[r²SCAN] tetragonal PdTaF6 (I4/mmm, No. 139): Ta–F nearest-neighbor distance = 1.90 Å, Pd–F nearest-neighbor distance = 2.21 Å
[r²SCAN] orthorhombic FeRh5 (Cmmm, No. 65): Fe–Rh nearest-neighbor distance = 2.66 Å, distance between nearest rhodium atoms = 2.66 Å
[r²SCAN] tetragonal FeNi12Ge3 (P4/mmm, No. 123): Fe–Ni nearest-neighbor distance = 2.47 Å, distance between nearest nickel atoms = 2.47 Å, Ni–Ge nearest-neighbor distance = 2.50 Å
[r²SCAN] monoclinic LaTiF7 (P2_1/c, No. 14): Ti–F nearest-neighbor distance = 1.86 Å, La–F nearest-neighbor distance = 2.32 Å
[r²SCAN] Ba2Cm(BO3)2Cl (P21/m): B–O nearest-neighbor distance = 1.35 Å, shortest Cm–O bond length = 2.33 Å, Ba–O nearest-neighbor distance = 2.62 Å, Ba–Cl nearest-neighbor distance = 3.22 Å
[r2SCAN+rVV10] orthorhombic KAlP2S6 (Fdd2, No. 43): P–S nearest-neighbor distance = 2.02 Å, Al–S nearest-neighbor distance = 2.39 Å, K–S nearest-neighbor distance = 3.06 Å
[r²SCAN] PdPt2AgB (P4/mmm): Pt–B nearest-neighbor distance = 2.07 Å, Pd–B nearest-neighbor distance = 2.12 Å, Pd–Ag nearest-neighbor distance = 2.93 Å
[r²SCAN] orthorhombic Co6NiPt5 (Immm, No. 71): Co–Pt nearest-neighbor distance = 2.56 Å, Ni–Pt nearest-neighbor distance = 2.57 Å, Co–Ni nearest-neighbor distance = 2.60 Å
[r²SCAN] monoclinic Ag2Au6In (C2/m, No. 12): Ag–Au nearest-neighbor distance = 2.87 Å, distance between nearest gold atoms = 2.87 Å, Au–In nearest-neighbor distance = 2.90 Å
[r²SCAN] monoclinic Sr4Sb2O9 (P2_1/c, No. 14): Sb–O nearest-neighbor distance = 1.91 Å, Sr–O nearest-neighbor distance = 2.36 Å
[r²SCAN] orthorhombic ZrAg2 (Cmcm, No. 63): distance between nearest silver atoms = 2.91 Å, Zr–Ag nearest-neighbor distance = 2.93 Å
[r²SCAN] tetragonal GdScGe (I4/mmm, No. 139): Sc–Ge nearest-neighbor distance = 2.89 Å, Gd–Ge nearest-neighbor distance = 3.09 Å
[r²SCAN] orthorhombic Ba4GaO (Pmn2_1, No. 31): Ba–O nearest-neighbor distance = 2.51 Å, Ba–Ga nearest-neighbor distance = 3.24 Å
[r²SCAN] monoclinic NaFeTaSe3 (P2_1/m, No. 11): Fe–Se nearest-neighbor distance = 2.41 Å, Ta–Se nearest-neighbor distance = 2.57 Å, Na–Se nearest-neighbor distance = 2.96 Å
[r2SCAN+rVV10] triclinic C9H10N2S2 (P-1, No. 2): H–N nearest-neighbor distance = 1.03 Å, C–H nearest-neighbor distance = 1.08 Å, C–N nearest-neighbor distance = 1.29 Å, distance between nearest carbon atoms = 1.38 Å, C–S nearest-neighbor distance = 1.67 Å
[r2SCAN+U+rVV10] triclinic TlPbFe2I8 (P1, No. 1): Fe–I nearest-neighbor distance = 2.54 Å, Pb–I nearest-neighbor distance = 3.12 Å, Tl–I nearest-neighbor distance = 3.37 Å
[r²SCAN] orthorhombic Sc3Rh2Si2 (Pbcm, No. 57): Rh–Si nearest-neighbor distance = 2.40 Å, Sc–Rh nearest-neighbor distance = 2.71 Å
[r²SCAN] monoclinic TbYSi2O7 (C2, No. 5): Si–O nearest-neighbor distance = 1.62 Å, Y–O nearest-neighbor distance = 2.25 Å, Tb–O nearest-neighbor distance = 2.26 Å
[r²SCAN] Mg2Ag8Zn (Imm2): Mg–Ag nearest-neighbor distance = 2.72 Å, Ag–Zn nearest-neighbor distance = 2.75 Å, distance between nearest silver atoms = 2.78 Å
[r2SCAN+U+rVV10] monoclinic MoICl3 (Cc, No. 9): Mo–Cl nearest-neighbor distance = 2.35 Å, Mo–I nearest-neighbor distance = 2.72 Å
[r2SCAN+rVV10] orthorhombic C3H3AgN2 (Pbca, No. 61): C–H nearest-neighbor distance = 1.08 Å, C–N nearest-neighbor distance = 1.34 Å, Ag–N nearest-neighbor distance = 2.07 Å
[r²SCAN] orthorhombic CrCoIr2 (Pmm2, No. 25): Co–Ir nearest-neighbor distance = 2.59 Å, Cr–Ir nearest-neighbor distance = 2.59 Å
[r2SCAN+rVV10] monoclinic In4SbS8 (Cm, No. 8): In–S nearest-neighbor distance = 2.38 Å, Sb–S nearest-neighbor distance = 2.38 Å
[r²SCAN] RhPt4Cu3 (I4/mmm): Pt–Cu nearest-neighbor distance = 2.66 Å, Rh–Pt nearest-neighbor distance = 2.69 Å